LC-ωPBE-D3(BJ)/SMD//B3LYP-D4 gives F⁻ attack on the Si-Si bond of SiF3-SiF3 in aqueous solution (silicon cluster model) (microsolvated by 3 extra waters, 1 mol/L etchant, associative route) (remark: this method missed its lab check) a Gibbs free energy of INT4 relative to the separated reactants (bond broken, new group on the centre) at 25 °C of -12.1 kJ/mol and a free energy of the product complex with respect to the isolated reactants at 25 °C of -150.1 kJ/mol.
LC-ωPBE-D3(BJ)/SMD//B3LYP-D4 predicts that OH⁻-induced splitting of SiF3-Ge(GeH3)3 (SiGe model cluster) at its Si–Ge bond under aqueous conditions (microsolvated by 3 extra waters, 1 mol/L etchant, associative route) (remark: this method missed its lab check) has a Gibbs free energy of INT4 relative to the separated reactants (bond broken, new group on the centre) at 25 °C of -25.6 kJ/mol and a free energy of the product complex with respect to the isolated reactants at 25 °C of -140.5 kJ/mol.
r2SCAN-D4/SMD//B3LYP-D4 predicts that Si–O bond scission in SiF3-OSi(OH)3, a molecular model of SiO2, via acidic hydrolysis with H3O⁺ in water (microsolvated by 2 extra waters, 1 mol/L etchant, associative route) (remark: this method missed its lab check; probably too high, as the hydronium must stay beside the bond) has a ΔG(INT4) vs. separated reactants (adduct, 25 °C) of 59.8 kJ/mol, a Gibbs energy change from the separated reactants to the fifth transition state (Si–O bond rupture) at 25 °C of 69.1 kJ/mol and a free energy of the product complex with respect to the isolated reactants at 25 °C of 42.7 kJ/mol.
ωB97M-V/C-PCM//B3LYP-D4 predicts that the aqueous cleavage of the Si-N bond of the silicon-rich nitride cluster model Si(SiH3)2(NH2)-NHSiH3 by HF2⁻ (microsolvated by 3 extra waters, 1 mol/L etchant, associative route) (remark: this method missed its lab check) has a ΔG(INT4) vs. separated reactants (adduct, 25 °C) of 30.2 kJ/mol, a Gibbs energy change from the separated reactants to the fifth transition state (Si–N bond rupture) at 25 °C of 30.0 kJ/mol and a free energy of the product complex with respect to the isolated reactants at 25 °C of -27.6 kJ/mol.
r2SCAN-D4/SMD//B3LYP-D4 predicts that aqueous Si-N bond scission in Si(NH2)2(OH)-NH2 (a cluster representing silicon nitride) by H3PO4 in the presence of H3O⁺ (reactants plus 3 explicit H2O, preformed etchant complex conc. 1 M, associative mechanism) (remark: this method missed its lab check) has a ΔG(INT4) vs. separated reactants (adduct, 25 °C) of -145.4 kJ/mol, a Gibbs energy change from the separated reactants to the fifth transition state (Si–N bond rupture) at 25 °C of -102.9 kJ/mol and a free energy of the product complex with respect to the isolated reactants at 25 °C of -183.1 kJ/mol.
ωB97M-V/SMD//B3LYP-D4 predicts that the H3PO4-induced splitting of the Si–N bond in a water-solvated silicon nitride cluster (SiF3-NHSiH3) (microsolvated by 4 extra waters, 1 mol/L etchant, associative route) (remark: this method missed its lab check) has a ΔG(INT4) vs. separated reactants (adduct, 25 °C) of -29.0 kJ/mol, a Gibbs energy change from the separated reactants to the fifth transition state (Si–N bond rupture) at 25 °C of 8.0 kJ/mol and a free energy of the product complex with respect to the isolated reactants at 25 °C of -44.7 kJ/mol.
r2SCAN-D4/SMD//B3LYP-D4 gives the aqueous cleavage of the Si-N bond of Si(NH2)F2-N(SiH3)2 (a cluster model of silicon nitride) by H3PO4 with H3O⁺ (3 further explicit waters, etchant at 1 mol/L, its parts already together, associative path) (remark: this method missed its lab check) a ΔG(INT4) vs. separated reactants (adduct, 25 °C) of -54.5 kJ/mol, a Gibbs energy change from the separated reactants to the fifth transition state (Si–N bond rupture) at 25 °C of -23.5 kJ/mol and a free energy of the product complex with respect to the isolated reactants at 25 °C of -60.4 kJ/mol.